Calculated properties

Ag₅Cu₃ [P4mm], cadmium atom occupying a copper lattice site (CdCu) (site 1 of 3), 1 in 12 by r²SCAN+rVV10 (remark: doubtful: it includes the strain energy of another functional's geometry) -> substitution energy -0.1 eV
D011 NiAl₃, silicon atom occupying a nickel lattice site (SiNi), 1 in 8 by BEEF-vdW (remark: doubtful: it includes the strain energy of another functional's geometry) -> substitution energy 2.3 eV
Cs₂PtF₆ (112̄0) surface [P3̄m1], 12.4 Å film by DFT-PBEsol -> surface energy γ 0.3 J/m2
AgAuPdSn (112̄0) surface [P3m1], 6.2 Å film by DFT-HSE06 -> electron work function 4.4 eV
Zn₃SSeTe (100) surface [Imm2], 6.0 Å film by HSEsol -> E_vac − E_CBM 3.5 eV
CsYbCl₃ [R3̄m], barium atom occupying a cesium lattice site (BaCs), 1 in 7 by PET-OMat-S (machine-learned potential) -> substitution energy 1.3 eV
Ti5NbRu6 [Immm], (001) surface, 19.5 Å film by DFT-PBEsol -> surface energy γ 2.7 J/m2
UTcC₂ [Pnma] by r²SCAN+SOC (remark: doubtful: it includes the strain energy of another functional's geometry) -> formation enthalpy -0.4 eV per atom
Li₄MoO₅ [P1̄], phosphorus atom occupying an oxygen lattice site (PO) (site 2 of 5), 1 in 20 by PBEsol+DMFT -> largest long-lived d-shell local moment in the paramagnetic state 0.164 μB, largest instantaneous d-shell magnetic moment 1.627 μB
La₂PdCu₃As₄ [P4̄m2], neutral palladium antisite on the copper site (PdCu) (5-fold site), 30-atom cell by HISS -> average DOS within approximately ±0.4 eV of the Fermi level 0.242 states/eV per atom
Ag₂CuSnTe₄ (100) surface [I4̄2m], 6.1 Å film by DFT-PBEsol -> mean distance to the closest neighbouring atom 2.686 angstrom, slab thickness between the outermost nuclei 6.548 angstrom, min. internuclear distance 2.616 angstrom
Ti₂VO₆ (001) surface [Pnnm], 12.4 Å film by DFT-PBEsol -> surface energy γ 1.6 J/m2
TaZn₃ [P6₃/mmc] by SevenNet-l3i5 (machine-learned potential) -> atomic volume 15 Å³ per atom
La₃MoO₆ [R3̄] by DFT-HSE06 (remark: not the ground state) -> theoretical largest energy gap near the Fermi level 2.540 eV, theoretical energy gap between occupied and unoccupied states 2.540 eV, max. atomic spin moment m_s 2.050 μB
Mg2PbF6 [P-31m], neutral F vacancy, 27-atom cell, from the pure elements by DFT-r2SCAN -> defect formation enthalpy ΔH_f 6.2 eV
CuMnBiSe₃ (010) surface [P2₁/m], 7.9 Å film by HISS (remark: not the ground state) -> VBM depth below vacuum 6.0 eV
Mg₂GaAl₃O₈ [R3m], neutral vacancy on the oxygen sublattice (VO) (next to 3 Al and 1 Mg), 56-atom cell by DFT-HSE06 -> theoretical largest energy gap near the Fermi level 2.934 eV, theoretical energy gap between occupied and unoccupied states 2.619 eV
CoPt3 [Pm-3m], Au substituting for Pt, 1 in 24 by rVV10 (remark: doubtful: it includes the strain energy of another functional's geometry) -> substitution energy 0.6 eV
Na₂CrO₄ (100) surface [I4̄2m], 8.3 Å film by DFT-PBEsol -> surface energy γ 0.3 J/m2
MgPdGa (100) surface [Pnma], 8.7 Å film by DFT-PBEsol -> surface energy γ 1.2 J/m2
VMo₄ (010) surface [C2/m], 8.7 Å film by DFT-r2SCAN -> surface energy γ 3.0 J/m2
PbMn₂Cl₆ (112̄0) surface [P3̄1m], 12.9 Å film by DFT-HSE06 -> net magnetization 1.1 μB per atom
ErPtSb [F4̄3m] by DFT-r2SCAN -> atomic volume 23 Å³ per atom
In2Po5 [C2/m], sheet, 2 layers by DFT (LDA) -> theoretical minimum direct energy gap 0.702 eV